First-principles data

ordered PbMg0.5Zn0.5S2 (Pm), on the lattice of Pb2MgZnSe4 / r²SCAN (remark: doubtful: a control may not isolate what it is meant to, or may not be quite as described) / calculated E_g 2.3 eV
Nb3Co3Ge2Si (P-62m), on the lattice of Nb3Ru3Ge2Si / PBEsol / calculated E_g 0.0 eV
Heusler MnFe2Si, +1% biaxial strain in the (001) plane / LDA / calculated E_g 0.0 eV
Ba2CaMgCd2N2As2 (Cm) / LDA / calculated E_g 0.0 eV
IrRe3 (Pm-3m) / MS2 / calculated E_g 0.0 eV
CoNi2Cu2Al5 (P4mm) / vdW-DF-cx / calculated E_g 0.0 eV
MoIr3Co2 (C2/m) / HSE06 / calculated E_g 0.0 eV
ordered ZrRhSb0.25As0.75 (P-43m), -2.25% uniaxial strain along [001] / PBEsol0 / calculated E_g 2.2 eV
Ca3CdO4 (Pmmm) / DD-r2SCANH / calculated E_g 4.6 eV
BeMn3Te4 (P-4m2), on the lattice of BeZn3Te4 / HSE06 / calculated E_g 1.0 eV
Ti3Si2O (C2/m) / PBEsol+DMFT / calculated E_g 0.0 eV
BaCaPb4 (Pnma), +4.5% biaxial strain in the (010) plane / PBEsol / calculated E_g 0.0 eV
Hf2ZrSn2Se10 (P-3m1), -1% biaxial strain in the (0001) plane / LDA / calculated E_g 0.2 eV
Ag2Se3 (Fdd2) / HSE06 / calculated E_g 0.5 eV
HfZrNbSe6 (P3m1) / PBEsol / calculated E_g 0.0 eV
MgRh6Cu (C2/m) / PBEsol / calculated E_g 0.0 eV